{"compound": "W3MoSe8", "space_group": "#187", "system": "ε_biax = +1.2% in the (0001) plane", "method": "r2SCAN+rVV10", "remark": "without LO-TO splitting", "highest zone-center phonon frequency [cm⁻¹]": 351}
{"compound": "Zr3Te2Se", "space_group": "#155", "method": "PBEsol", "remark": "without LO-TO splitting", "highest zone-center phonon frequency [cm⁻¹]": 237}
{"compound": "Ca2RhCuN", "space_group": "#123", "method": "PBEsol", "remark": "without LO-TO splitting", "highest zone-center phonon frequency [cm⁻¹]": 827}
{"compound": "RbKScF5", "space_group": "Pmmm", "system": "on the lattice of RbKAlF5", "method": "PBEsol", "remark": "without LO-TO splitting", "highest zone-center phonon frequency [cm⁻¹]": 818}
{"compound": "Cd2SrWO6", "space_group": "C2/m", "method": "r2SCAN+D3(BJ)", "remark": "without LO-TO splitting", "highest zone-center phonon frequency [cm⁻¹]": 816}
{"compound": "Rb2PbCd2S4", "space_group": "#12", "method": "PBEsol", "remark": "without LO-TO splitting", "highest zone-center phonon frequency [cm⁻¹]": 292}
{"compound": "ZnO", "space_group": "#186", "system": "(11-20)-plane biaxial strain: +1%, cell clamped out of plane", "method": "r²SCAN", "remark": "without LO-TO splitting", "highest zone-center phonon frequency [cm⁻¹]": 551}
{"compound": "AlAsO4", "space_group": "#65", "method": "PBEsol", "remark": "without LO-TO splitting", "highest zone-center phonon frequency [cm⁻¹]": 822}